Relaxed structures from a DFT study of Ga on Al's site near the interface of amorphous Al2O3 on amorphous InGa3Zn2O8

They can include metastable forms and reference structures, such as a clean host or a free molecule. Learned potentials proposed many of the starting structures, and made any amorphous part.

A periodic cell (Al51Ga31In10O158Zn20, charge +1, net moment 1 μB), relaxed in r2SCAN:
270
Lattice="11 0 0 0 11 0 0 0 25.3497" pbc="T T T"
Ga 8.368 3.909 0.224
O 7.868 9.384 0.234
O 0.285 9.921 0.294
In 2.494 3.905 0.459
Zn 3.585 0.683 0.701
O 5.599 7.172 0.74
Zn 7.575 0.345 0.755
Ga 5.527 5.221 0.981
Ga 3.417 7.333 1.03
Ga 9.582 9.103 0.959
O 8.952 5.467 1.148
O 5.755 3.189 1.211
O 3.669 5.463 1.184
O 1.505 7.74 1.223
In 10.981 6.197 1.283
O 8.961 2.821 1.602
O 2.967 2.289 1.688
Zn 10.907 2.872 1.709
O 3.29 10.091 1.722
O 0.343 0.994 1.773
Zn 1.434 9.732 1.924
O 8.973 10.565 2.147
O 6.257 0.351 2.192
O 0.783 4.458 2.331
O 9.851 7.801 2.35
Ga 6.015 2.096 2.628
O 6.002 5.501 2.813
Zn 8.292 6.409 2.767
O 3.921 7.816 2.795
O 7.238 8.005 3.084
Ga 10.275 0.384 3.182
Zn 8.677 3.681 3.273
Ga 5.612 7.28 3.342
Ga 2.807 2.013 3.472
Ga 3.842 9.853 3.45
In 7.271 10.015 3.489
O 0.365 9.838 3.611
O 4.63 2.541 3.874
O 7.268 2.46 3.933
Zn 4.757 4.577 3.915
O 0.935 6.714 3.868
Ga 10.704 8.075 3.978
O 2.849 0.336 4.119
Ga 1.256 4.809 4.089
O 9.998 1.883 4.273
O 8.717 5.248 4.299
Zn 2.779 7.135 4.338
O 5.405 9.771 4.408
O 1.74 2.946 4.594
O 3.094 5.213 4.684
O 8.666 10.697 4.919
O 2.938 8.912 5.045
Zn 1.597 10.352 5.139
Ga 8.301 1.54 5.205
O 5.153 7.225 5.169
Ga 5.474 2.455 5.572
O 5.897 4.262 5.624
O 10.036 8.011 5.655
O 0.515 4.706 5.836
Zn 10.702 2.909 5.868
Ga 4.605 8.855 5.982
O 6.645 1.149 6.104
In 7.809 5.001 6.207
Zn 4.802 5.856 6.41
O 8.747 2.881 6.491
In 2.432 3.867 6.547
Zn 10.747 6.334 6.606
O 4.035 2.437 6.743
In 9.126 9.594 6.693
O 0.549 10.309 6.698
O 4.524 10.456 6.999
O 7.092 9.176 7.206
O 0.951 2.456 7.442
Ga 6.304 10.818 7.381
O 9.183 5.753 7.489
O 1.336 7.064 7.478
O 6.317 6.015 7.646
O 3.641 5.097 7.748
Zn 1.518 0.591 7.767
O 4.216 8.056 7.789
Ga 0.855 8.756 7.773
O 8.86 0.274 8.064
Ga 4.444 1.927 8.456
In 8.033 2.227 8.464
O 10.116 8.885 8.488
O 6.126 1.173 8.695
Zn 2.9 6.72 8.689
Ga 3.859 9.795 8.684
In 6.189 7.83 8.769
O 3.147 0.753 8.912
Ga 5.457 4.839 8.941
O 2.025 9.552 8.901
O 7.131 4.003 9.096
Ga 0.369 2.745 9.212
Zn 8.779 5.135 9.251
O 9.646 3.226 9.512
O 5.491 9.705 9.629
O 0.25 0.886 9.723
O 4.516 3.305 9.664
O 1.633 3.968 9.786
Ga 9.599 10.926 9.763
Ga 9.511 7.913 9.919
O 4.87 6.311 9.954
O 7.79 7.323 9.981
Zn 1.903 0.063 10.375
O 10.085 6.239 10.354
Zn 6.305 0.236 10.557
O 8.211 0.989 10.554
O 2.147 6.959 10.61
Ga 3.091 3.365 10.808
O 9.805 9.481 10.989
In 0.789 5.431 11.131
O 3.008 9.834 11.318
O 2.458 1.787 11.531
In 9.133 2.586 11.63
Zn 7.847 6.311 11.726
Ga 4.436 6.388 11.747
O 0.002 3.53 11.945
Ga 2.216 8.321 11.888
O 5.322 1.038 12.037
O 3.516 4.701 12.029
O 8.239 4.466 12.136
O 6.086 6.907 12.403
Zn 3.675 0.203 12.514
O 10.296 1.116 12.825
Ga 1.076 1.598 12.795
Ga 9.863 9.11 12.83
O 3.504 7.488 12.972
O 8.523 7.829 12.973
O 0.654 8.351 12.989
O 0.632 5.657 13.256
Ga 6.187 1.879 13.38
O 1.96 0.1 13.488
Ga 6.755 8.251 13.516
O 8.03 2.132 13.616
O 5.988 3.691 13.643
Al 0.055 4.068 13.648
Zn 4.112 4.157 13.746
Al 7.828 4.094 13.814
O 6.6 10.047 13.757
O 1.29 2.887 14.071
Al 0.734 7.067 14.249
O 9.73 10.041 14.412
Ga 9.459 0.963 14.57
O 9.565 4.045 14.584
O 7.512 5.616 14.767
Al 3.764 7.517 14.805
O 4.229 5.721 15.006
O 5.538 1.371 15.094
O 5.797 7.633 15.078
O 3.387 9.326 15.063
Al 2.019 10.492 15.113
O 2.112 6.802 15.26
O 10.372 7.298 15.31
Al 6.512 10.861 15.289
O 3.321 3.442 15.49
Al 5.902 5.808 15.604
Al 8.808 6.505 15.675
Al 1.485 2.52 15.833
O 8.1 0.386 15.906
O 10.572 1.915 15.889
Al 2.593 5.143 15.873
Al 9.98 9.011 15.9
O 2.332 0.964 16.025
O 0.705 9.674 16.036
Al 4.836 2.713 16.134
O 8.309 8.223 16.074
O 0.898 4.294 16.158
Al 9.889 3.59 16.379
O 5.873 4.138 16.45
O 5.787 9.831 16.501
Al 6.635 8.232 16.717
Al 4.115 9.399 16.692
O 9.049 5.208 16.891
O 8.18 2.89 16.964
O 4.114 7.687 16.977
O 6.736 6.392 17.172
Al 7.389 4.444 17.335
Al 8.07 1.224 17.473
O 4.413 1.958 17.633
O 2.729 5.336 17.621
O 2.969 10.209 17.643
O 1.646 2.518 17.802
Al 1.214 9.638 17.761
Al 2.79 1.037 17.898
Al 2.974 7.016 18.126
O 10.273 9.109 18.12
O 10.426 3.452 18.204
Al 1.273 4.338 18.194
O 1.489 7.97 18.242
O 6.641 0.637 18.34
O 6.947 8.561 18.448
O 9.458 0.814 18.499
O 0.983 0.192 18.615
Al 0.035 1.791 18.555
O 0.249 5.748 18.656
Al 7.322 6.854 18.927
Al 10.828 7.449 18.891
Ga 9.533 5.002 19.035
O 7.542 4.793 19.077
Al 5.233 1.584 19.186
O 9.08 6.912 19.168
Al 6.478 10.078 19.365
Al 9.543 10.243 19.357
O 3.502 0.967 19.647
O 4.836 9.361 19.68
O 3.576 6.842 19.753
O 1.965 4.227 20.003
O 6.033 2.922 20.146
O 6.048 6.46 20.102
O 0.543 1.888 20.287
O 8.044 10.082 20.25
Al 1.08 0.144 20.494
Al 6.19 4.716 20.527
O 5.774 0.468 20.621
O 2.246 9.773 20.62
Al 3.022 5.482 20.682
O 0.279 7.503 20.701
Al 4.998 7.843 20.666
Al 3.931 10.54 20.676
O 9.848 4.599 20.819
O 10.558 10.249 20.78
Al 1.432 3.038 21.219
O 4.408 4.619 21.371
Al 6.594 1.809 21.499
Al 0.089 5.715 21.636
Al 1.888 8.264 21.6
O 1.818 6.341 21.727
O 6.333 8.552 21.669
O 3.688 8.162 21.936
Al 7.682 9.552 21.912
O 8.285 2.279 21.989
O 7.226 4.864 22.044
O 2.791 2.424 22.227
Al 8.815 4.055 22.168
O 1.09 0.392 22.292
O 0.668 4.064 22.43
O 4.007 10.922 22.503
Al 10.707 10.185 22.624
Al 4.189 3.42 22.676
O 9.183 9.065 22.736
O 7.152 0.068 22.875
O 5.684 2.488 22.857
O 9.932 6.108 22.851
Al 2.569 0.823 23.057
O 0.913 8.838 23.061
Al 8.476 1.283 23.487
Al 6.647 5.77 23.475
O 5.056 6.34 23.456
Al 4.303 7.877 23.537
Al 9.314 7.504 23.611
Al 5.439 10.776 23.577
O 10.011 0.469 23.882
O 9.327 3.774 23.908
Al 0.093 4.004 24.077
O 7.642 7.117 24.072
O 5.442 9.124 24.2
O 4.072 3.502 24.434
O 2.148 0.579 24.711
O 2.942 7.985 24.652
Al 5.734 2.605 24.781
O 6.698 4.569 24.839
Al 1.124 8.403 24.825
O 5.149 0.876 24.913
O 7.568 1.912 24.872
O 0.966 5.197 25.019
O 10.335 7.739 25.038
O 0.533 2.618 25.086
Al 6.654 8.199 25.122
Al 0.443 0.772 25.254

A periodic cell (Al51Ga31In10O158Zn20, charge +1, net moment 1 μB), relaxed in HSE06:
270
Lattice="11 0 0 0 11 0 0 0 25.3497" pbc="T T T"
Ga 8.387 3.953 0.216
O 7.877 9.367 0.232
O 0.291 9.923 0.292
In 2.52 3.904 0.426
Zn 7.556 0.317 0.743
Zn 3.577 0.693 0.696
O 5.611 7.167 0.707
Ga 5.536 5.223 0.965
Ga 3.435 7.328 1.006
Ga 9.59 9.1 0.957
O 3.68 5.462 1.145
O 8.966 5.504 1.13
O 5.763 3.182 1.199
O 1.518 7.735 1.202
In 10.991 6.204 1.267
O 8.975 2.867 1.583
O 0.333 1.01 1.745
O 2.954 2.309 1.684
Zn 10.923 2.893 1.667
O 3.288 10.117 1.743
Zn 1.441 9.722 1.912
O 6.272 0.354 2.203
O 8.978 10.556 2.15
O 0.75 4.486 2.346
O 9.873 7.807 2.348
Ga 6.032 2.1 2.621
O 5.994 5.51 2.792
Zn 8.309 6.422 2.767
O 3.94 7.821 2.76
O 7.241 8.012 3.075
Ga 10.284 0.399 3.151
Zn 8.68 3.672 3.277
Ga 5.618 7.286 3.329
Ga 2.819 2.029 3.47
Ga 3.855 9.882 3.458
In 7.28 10.012 3.487
O 0.369 9.856 3.602
O 4.646 2.548 3.864
O 7.279 2.451 3.929
Zn 4.77 4.583 3.914
O 0.947 6.738 3.883
Ga 10.715 8.094 3.977
O 2.865 0.361 4.13
Ga 1.262 4.829 4.086
O 9.996 1.861 4.279
O 8.693 5.246 4.295
Zn 2.802 7.143 4.297
O 5.418 9.761 4.399
O 1.754 2.966 4.587
O 3.1 5.22 4.669
O 8.629 10.687 4.945
O 2.956 8.922 5.013
Zn 1.606 10.347 5.125
Ga 8.297 1.53 5.209
O 5.145 7.22 5.15
Ga 5.466 2.46 5.57
O 5.902 4.261 5.622
O 10.037 8.037 5.648
O 0.521 4.713 5.826
Zn 10.693 2.925 5.872
Ga 4.608 8.849 5.967
O 6.635 1.163 6.109
In 7.804 4.989 6.196
Zn 4.806 5.862 6.415
O 8.742 2.87 6.491
In 2.431 3.873 6.53
Zn 10.748 6.348 6.6
O 4.035 2.447 6.743
In 9.111 9.587 6.703
O 0.598 10.313 6.711
O 4.529 10.443 6.987
O 7.093 9.184 7.231
Ga 6.298 10.822 7.371
O 0.951 2.487 7.451
O 9.177 5.738 7.461
O 1.316 7.081 7.499
O 3.624 5.096 7.734
O 6.312 6.011 7.652
Zn 1.51 0.626 7.768
O 4.225 8.049 7.769
Ga 0.86 8.776 7.797
O 8.865 0.277 8.072
Ga 4.44 1.925 8.45
In 8.033 2.221 8.468
O 10.112 8.886 8.482
O 6.122 1.166 8.693
Zn 2.887 6.716 8.684
Ga 3.864 9.784 8.663
In 6.18 7.825 8.771
O 3.147 0.742 8.893
Ga 5.455 4.836 8.944
O 2.049 9.515 8.939
O 7.124 3.991 9.077
Ga 0.367 2.75 9.224
Zn 8.781 5.13 9.226
O 9.641 3.217 9.514
O 5.476 9.695 9.628
O 0.26 0.884 9.709
O 4.496 3.304 9.652
O 1.621 3.964 9.824
Ga 9.603 10.941 9.769
Ga 9.496 7.915 9.907
O 4.871 6.304 9.957
O 7.783 7.31 9.969
O 10.084 6.247 10.338
Zn 1.928 0.059 10.371
Zn 6.294 0.238 10.558
O 8.219 0.999 10.559
O 2.158 6.929 10.643
Ga 3.089 3.361 10.822
O 9.789 9.479 10.98
In 0.762 5.432 11.138
O 2.984 9.827 11.364
O 2.453 1.781 11.544
In 9.13 2.591 11.64
Zn 7.822 6.311 11.735
Ga 4.42 6.381 11.748
Ga 2.214 8.302 11.907
O 10.979 3.544 11.951
O 3.554 4.679 12.038
O 5.332 1.024 12.064
O 8.221 4.458 12.147
O 6.065 6.917 12.406
Zn 3.681 0.18 12.543
O 10.307 1.135 12.835
Ga 1.09 1.585 12.825
Ga 9.855 9.09 12.815
O 3.495 7.47 12.994
O 8.501 7.836 12.965
O 0.639 8.328 12.987
O 0.63 5.643 13.257
Ga 6.197 1.862 13.405
O 1.968 0.103 13.531
Ga 6.739 8.246 13.527
O 8.038 2.119 13.62
O 6.001 3.669 13.679
Al 0.047 4.058 13.652
Al 7.83 4.085 13.827
Zn 4.135 4.16 13.764
O 6.585 10.037 13.787
O 1.288 2.891 14.082
Al 0.73 7.047 14.248
O 9.726 10.04 14.385
Ga 9.457 0.967 14.568
O 9.563 4.04 14.593
O 7.513 5.607 14.782
Al 3.753 7.501 14.83
O 4.232 5.714 15.029
O 5.544 1.362 15.115
O 5.806 7.622 15.095
O 3.377 9.31 15.079
Al 2.016 10.484 15.15
O 2.102 6.776 15.264
O 10.357 7.287 15.292
Al 6.511 10.85 15.315
O 3.326 3.435 15.499
Al 5.905 5.802 15.622
Al 8.799 6.495 15.696
Al 1.475 2.516 15.846
Al 9.975 9.002 15.848
O 8.106 0.376 15.912
O 10.568 1.912 15.887
Al 2.593 5.125 15.886
O 2.321 0.963 16.044
Al 4.839 2.708 16.149
O 8.321 8.223 16.087
O 0.68 9.667 16.05
O 0.898 4.283 16.174
Al 9.891 3.58 16.387
O 5.876 4.134 16.471
O 5.782 9.815 16.52
Al 6.643 8.225 16.727
Al 4.109 9.381 16.706
O 9.056 5.197 16.899
O 8.185 2.881 16.971
O 4.102 7.668 16.97
O 6.755 6.386 17.176
Al 7.398 4.434 17.341
Al 8.08 1.215 17.478
O 4.413 1.945 17.64
O 2.723 5.324 17.629
O 2.947 10.194 17.633
O 1.643 2.51 17.812
Al 1.19 9.623 17.779
Al 2.785 1.026 17.905
Al 2.969 7.003 18.126
O 10.426 3.445 18.214
Al 1.27 4.33 18.203
O 1.489 7.954 18.248
O 10.298 9.101 18.181
O 6.651 0.627 18.345
O 9.468 0.81 18.503
O 6.947 8.544 18.458
O 0.987 0.188 18.628
Al 0.041 1.788 18.566
O 0.254 5.734 18.688
Al 7.334 6.841 18.934
Al 10.831 7.436 18.901
Ga 9.537 4.994 19.047
O 7.545 4.78 19.081
Al 5.237 1.567 19.186
O 9.086 6.894 19.172
Al 6.484 10.064 19.373
Al 9.559 10.249 19.374
O 3.509 0.951 19.645
O 3.599 6.829 19.741
O 4.834 9.356 19.667
O 1.983 4.213 20.004
O 6.034 2.908 20.15
O 6.062 6.448 20.11
O 8.055 10.081 20.247
O 0.554 1.887 20.293
Al 1.085 0.145 20.503
Al 6.193 4.704 20.528
O 5.778 0.455 20.619
O 2.247 9.772 20.626
Al 3.03 5.479 20.671
O 0.282 7.513 20.721
Al 5.007 7.836 20.651
Al 3.935 10.528 20.673
O 9.841 4.593 20.836
O 10.56 10.267 20.799
Al 1.453 3.031 21.218
O 4.411 4.612 21.369
Al 6.599 1.793 21.495
Al 0.096 5.691 21.64
Al 1.898 8.271 21.607
O 6.336 8.565 21.641
O 1.806 6.353 21.683
O 3.695 8.156 21.925
Al 7.691 9.547 21.905
O 8.288 2.263 21.988
O 7.228 4.848 22.045
O 2.805 2.416 22.227
Al 8.808 4.029 22.166
O 1.099 0.393 22.297
O 0.691 4.062 22.424
O 4.013 10.916 22.497
Al 10.713 10.188 22.627
Al 4.207 3.406 22.666
O 9.19 9.062 22.731
O 7.159 0.06 22.865
O 5.694 2.468 22.854
O 9.973 6.108 22.871
Al 2.579 0.817 23.053
O 0.922 8.842 23.062
O 5.072 6.349 23.436
Al 8.476 1.271 23.485
Al 6.656 5.769 23.466
Al 4.319 7.882 23.524
Al 9.335 7.505 23.605
Al 5.447 10.778 23.563
O 10.014 0.464 23.876
O 9.332 3.774 23.9
O 7.658 7.116 24.046
Al 0.098 4.007 24.062
O 5.461 9.125 24.18
O 4.092 3.494 24.421
O 2.958 7.995 24.641
O 2.152 0.578 24.704
Al 5.75 2.586 24.777
O 6.713 4.578 24.838
Al 1.134 8.41 24.82
O 5.15 0.864 24.908
O 7.57 1.887 24.867
O 0.977 5.174 25.026
O 10.348 7.749 25.034
O 0.541 2.615 25.058
Al 6.668 8.19 25.097
Al 0.445 0.774 25.237

A periodic cell (Al51Ga31In10O158Zn20), relaxed in HSE06:
270
Lattice="11 0 0 0 11 0 0 0 25.3497" pbc="T T T"
Ga 8.367 3.945 0.23
O 7.86 9.364 0.224
O 0.273 9.905 0.28
In 2.526 3.898 0.407
Zn 7.529 0.304 0.708
Zn 3.578 0.683 0.671
O 5.607 7.192 0.71
Ga 5.536 5.241 0.949
Ga 9.577 9.085 0.93
Ga 3.433 7.335 0.983
O 3.68 5.467 1.12
O 8.943 5.497 1.149
O 5.782 3.185 1.197
In 10.973 6.195 1.247
O 1.507 7.721 1.178
O 8.974 2.862 1.602
O 0.332 0.994 1.739
O 2.962 2.305 1.673
Zn 10.924 2.881 1.663
O 3.274 10.124 1.744
Zn 1.431 9.696 1.891
O 8.971 10.542 2.145
O 6.274 0.354 2.199
O 0.729 4.483 2.349
O 9.868 7.801 2.332
Ga 6.041 2.1 2.616
O 3.924 7.819 2.75
O 5.982 5.516 2.784
Zn 8.297 6.413 2.778
Ga 10.279 0.387 3.137
O 7.241 8.004 3.101
Zn 8.682 3.669 3.288
Ga 5.605 7.294 3.316
Ga 2.822 2.025 3.458
Ga 3.843 9.883 3.455
In 7.281 10.009 3.478
O 0.367 9.844 3.594
O 7.275 2.445 3.942
O 4.648 2.547 3.857
Zn 4.771 4.583 3.911
O 0.942 6.736 3.888
Ga 10.704 8.087 3.966
O 2.863 0.362 4.137
Ga 1.254 4.825 4.081
O 9.995 1.839 4.285
O 8.682 5.238 4.313
Zn 2.796 7.14 4.293
O 5.411 9.751 4.385
O 1.755 2.961 4.576
O 3.095 5.215 4.664
O 2.948 8.921 5.012
O 8.619 10.672 4.954
O 5.125 7.214 5.142
Zn 1.593 10.343 5.118
Ga 8.296 1.515 5.216
Ga 5.473 2.454 5.562
O 5.897 4.26 5.623
O 10.023 8.023 5.637
O 0.515 4.7 5.821
Zn 10.689 2.914 5.873
Ga 4.603 8.844 5.961
O 6.631 1.151 6.111
In 7.797 4.975 6.217
Zn 4.795 5.864 6.418
O 8.745 2.848 6.506
In 2.432 3.864 6.517
Zn 10.739 6.338 6.592
O 4.038 2.443 6.735
In 9.111 9.574 6.712
O 0.577 10.297 6.702
O 4.532 10.433 6.981
O 7.09 9.174 7.23
Ga 6.298 10.814 7.379
O 0.953 2.477 7.451
O 9.183 5.715 7.473
O 1.324 7.066 7.474
O 3.615 5.088 7.734
O 6.302 6.011 7.652
Zn 1.489 0.604 7.773
O 4.218 8.039 7.772
Ga 0.853 8.755 7.785
O 8.861 0.256 8.099
Ga 4.436 1.92 8.444
In 8.041 2.213 8.497
O 10.112 8.839 8.473
O 6.119 1.166 8.694
Zn 2.864 6.695 8.704
Ga 3.86 9.775 8.657
In 6.174 7.822 8.775
O 3.147 0.729 8.874
Ga 5.445 4.83 8.945
O 2.039 9.515 8.915
O 7.121 3.99 9.055
Ga 0.371 2.743 9.223
Zn 8.779 5.127 9.246
O 9.652 3.22 9.542
O 4.484 3.298 9.647
O 5.479 9.701 9.617
O 0.26 0.876 9.703
Ga 9.594 10.952 9.806
O 1.602 3.956 9.855
Ga 9.496 7.912 9.924
O 4.86 6.295 9.962
O 7.778 7.313 9.968
Zn 1.937 0.045 10.361
O 10.062 6.239 10.377
Zn 6.292 0.245 10.561
O 8.216 1.024 10.57
O 2.106 6.905 10.637
Ga 3.081 3.347 10.831
O 9.787 9.479 10.99
In 0.724 5.399 11.204
O 2.99 9.794 11.337
O 2.45 1.744 11.509
In 9.166 2.606 11.687
Zn 7.837 6.317 11.744
Ga 4.436 6.363 11.763
Ga 2.201 8.278 11.897
O 3.572 4.659 12.042
O 5.329 1.015 12.069
O 10.989 3.55 12.07
O 8.19 4.454 12.131
O 6.074 6.921 12.406
Zn 3.688 0.142 12.534
O 10.306 1.062 12.809
Ga 1.083 1.531 12.793
Ga 9.861 9.103 12.846
O 3.498 7.464 12.98
O 8.503 7.848 12.965
O 0.633 8.326 12.989
O 0.674 5.648 13.301
Ga 6.205 1.85 13.411
O 1.983 0.053 13.513
Ga 6.744 8.246 13.54
O 8.046 2.099 13.613
O 6.008 3.657 13.682
Al 0.163 4.062 13.84
Zn 4.136 4.131 13.773
Al 7.835 4.093 13.821
O 6.58 10.038 13.789
O 1.387 2.792 14.033
Al 0.729 7.067 14.276
O 9.728 10.027 14.432
Ga 9.461 0.945 14.57
O 9.543 4.02 14.58
O 7.507 5.62 14.769
Al 3.762 7.505 14.818
O 4.222 5.71 15.013
O 5.542 1.359 15.121
O 5.787 7.62 15.093
O 3.408 9.305 15.092
Al 2.045 10.476 15.148
O 2.116 6.819 15.277
O 10.352 7.293 15.316
Al 6.503 10.843 15.324
O 3.335 3.435 15.513
Al 5.897 5.8 15.617
Al 8.789 6.505 15.704
Al 1.526 2.519 15.809
O 8.094 0.381 15.913
O 10.576 1.912 15.861
O 0.865 4.3 15.861
Al 2.564 5.139 15.853
Al 9.987 9.002 15.931
O 2.343 0.959 16.043
O 0.714 9.661 16.038
O 8.304 8.225 16.088
Al 4.841 2.703 16.164
Al 9.866 3.57 16.363
O 5.873 4.133 16.465
O 5.779 9.805 16.523
Al 6.634 8.219 16.737
Al 4.115 9.355 16.735
O 9.036 5.186 16.883
O 8.176 2.879 16.976
O 4.106 7.645 17.013
O 6.745 6.384 17.168
Al 7.388 4.434 17.346
Al 8.063 1.214 17.479
O 2.668 5.305 17.599
O 2.961 10.203 17.634
O 4.416 1.951 17.661
O 1.661 2.573 17.762
Al 1.211 9.63 17.768
Al 2.789 1.032 17.904
Al 2.939 6.978 18.147
O 10.287 9.128 18.114
O 10.46 3.466 18.158
O 1.492 7.973 18.245
O 6.64 0.622 18.339
Al 1.298 4.341 18.332
O 9.472 0.828 18.477
Al 0.043 1.803 18.52
O 6.923 8.541 18.466
O 1.001 0.221 18.581
O 0.252 5.757 18.585
Al 7.323 6.841 18.932
Ga 9.548 5.04 18.996
Al 10.847 7.452 18.969
O 7.536 4.795 19.077
O 9.071 6.915 19.107
Al 5.239 1.558 19.211
Al 9.559 10.262 19.34
Al 6.471 10.064 19.392
O 4.809 9.365 19.641
O 3.502 0.941 19.657
O 3.549 6.804 19.775
O 6.049 2.912 20.147
O 1.979 4.258 20.068
O 6.043 6.454 20.105
O 0.58 1.913 20.24
O 8.064 10.091 20.218
Al 1.083 0.163 20.474
Al 6.209 4.707 20.532
O 5.809 0.465 20.625
Al 4.994 7.848 20.631
O 2.195 9.756 20.596
O 0.282 7.489 20.691
Al 3.874 10.48 20.671
O 9.903 4.657 20.76
Al 3.031 5.507 20.824
O 10.538 10.336 20.77
Al 1.409 3.043 21.245
O 4.452 4.603 21.395
Al 6.654 1.816 21.489
Al 1.82 8.161 21.535
Al 0.156 5.827 21.584
O 6.339 8.614 21.59
O 1.909 6.269 21.942
O 3.683 8.214 21.88
Al 7.704 9.581 21.88
O 8.327 2.347 21.991
O 7.26 4.885 22.037
O 2.786 2.438 22.24
Al 8.922 4.192 22.178
O 1.093 0.417 22.269
O 0.575 4.007 22.426
O 4.004 10.934 22.479
Al 10.717 10.187 22.587
Al 4.218 3.385 22.66
O 9.188 9.067 22.712
O 7.192 0.102 22.846
O 9.886 6.046 22.801
O 5.707 2.452 22.852
Al 2.568 0.822 23.037
O 0.904 8.841 23.038
Al 6.646 5.782 23.446
O 5.078 6.406 23.427
Al 8.517 1.349 23.471
Al 4.287 7.924 23.48
Al 5.462 10.81 23.516
Al 9.328 7.49 23.552
O 10.027 0.48 23.87
O 9.327 3.774 23.948
O 7.654 7.125 24.027
Al 0.093 3.98 24.077
O 5.46 9.152 24.137
O 4.105 3.483 24.418
O 2.959 8.034 24.636
O 2.146 0.559 24.689
Al 5.761 2.586 24.771
O 6.698 4.598 24.832
Al 1.124 8.403 24.782
O 5.167 0.859 24.902
O 7.577 1.903 24.87
O 0.967 5.158 25.03
O 10.337 7.721 24.995
O 0.558 2.6 25.075
Al 6.648 8.198 25.057
Al 0.438 0.758 25.222
